DFT results

DFT-r2SCAN run on Ga3SeS3 (I-43m, #217) finished: E_f = -0.56 eV/atom
DFT-r2SCAN run on W2OsB2(221) surface (Pnnm, #58) finished: γ_surf = 2.53 J m⁻²
the study of adsorption in BEEF-vdW (on RPBE's structures) run on PrMgSn(101) surface (Pnma, #62), slab: large finished: BEEF-vdW ensemble spread of the H* binding energy = 0.12 eV
DFT-r2SCAN run on Ti3TaC2 (R-3m, #166) finished: rigidity modulus = 41 GPa, E-modulus = 113 GPa
B3LYP run on Ba7BiW8O32 (P1, #1) finished: ρ_calc = 6.23 g/cm³, decomposition energy ΔE_d (compound minus competing phases) = 30 meV atom⁻¹
r2SCAN+rVV10 run on NaInSn2 (P212121), neutral In vacancy finished: M_tot(with vacancy) − M_tot(pristine) = 0.00 Bohr magnetons
r2SCAN+rVV10 run on As4Te4(021) surface (P21/c, #14) finished: γ_surf = 0.21 J m⁻²
DFT-r2SCAN run on NbRuB(311) surface (Pmma, #51) finished: molecular H2O adsorption energy (DFT, r2SCAN) = -1.08 eV
DFT-r2SCAN run on Mo5B3 (I4/mcm, #140), Mg interstitial defect (remark: with one B atom pushed out of its site) finished: voltage on addition of one Mg atom = -2.38 V, change in cell volume induced by one extra magnesium atom = 18.3 Å³
r2SCAN+rVV10 run on Ni5S8 (F-43m) finished: net magnetic moment μ = 0.00 μB/atom
r2SCAN+rVV10 run on Co2TaTe2 (Pbam, #55) finished: energy barrier for interlayer sliding = 0.91 meV/Å^2, sliding barrier ΔE_slide (larger value if there are two inequivalent gaps) = 0.91 meV/Å^2
DFT-r2SCAN run on strontium dialuminate (C2/c, #15) finished: net magnetic moment μ = 0.00 μB/atom
DFT-r2SCAN run on Mo3PdPtN (P213), (312) surface finished: γ_surf = 2.66 J m⁻²
DFT-r2SCAN run on Ba3Zn2Al (C2/c, #15) finished: net magnetic moment μ = 0.00 μB/atom
a search for hops corrected in HSE06 (with a learned potential, which alone relaxed some or all structures) run on Ti3GeO8 (Cmmm, #65), ion: Cu, by: interstitial, directions: 1 (remark: here with no correction for the supercell's size) finished: E_m (Cu_i, lowest-barrier path, HSE06) = 0.449 eV
r2SCAN0 run on SrZr7SbO16 (P1) finished: average volume per atom = 12.8 Å^3/atom
DFT-HSE06 run on PZT 20/80 (Cmm2, #35) finished: theoretical E_gap with SO coupling = 3.11 eV
a search for surface states (r2SCAN) run on CdIn4As4Se (Cm, #8) (remark: may differ on a face or cut of like energy) finished: theoretical part of the energy gap E_g taken up by surface states = 0.00 eV, theoretical band gap narrowing due to occupied surface states = 0.00 eV, theoretical intrusion of empty surface bands into the bulk gap = 0.00 eV
DFT-r2SCAN run on LaTaSi(001) surface (P4/nmm, #129) (remark: on (001), C next to La, H to La and Si) finished: activation barrier E_a for CH4(ads) dissociation calculated with the r2SCAN functional = 1.02 eV, energy barrier for dissociating gaseous CH4 on the surface (r²SCAN) = 0.902 eV, energy of dissociatively adsorbed CH4 with adjacent fragments, using the r²SCAN functional = 0.16 eV, DFT-r2SCAN transition-state energy for bond cleavage in CH4 = 0.90 eV
DFT-r2SCAN run on Ba8Sr8ZrTi15O48(001) surface (Imm2, #44) finished: γ_surf = 1.06 J m⁻²
r2SCAN+rVV10 run on CsHgScTe3(110) surface (Cmcm, #63) finished: γ_surf = 0.38 J m⁻²
r2SCAN+rVV10 run on strontium tantalum oxynitride (P4/mmm, #123) finished: rigidity modulus = 138 GPa, E-modulus = 342 GPa
DFT-r2SCAN run on LaNi2P2(101) surface (I4/mmm, #139), treated as non-magnetic finished: γ_surf = 1.15 J m⁻²
r2SCAN+rVV10 run on ZrHg(211) surface (P4/mmm, #123) finished: WF = 3.92 eV